Calculated properties

NaLa2TaO6 in No. 146 by AM05 (remark: doubtful) → electron band mass 2.96 m_e
AuCuSc2Te4 in No. 121 by r2SCAN+SOC → electron band mass 0.45 m_e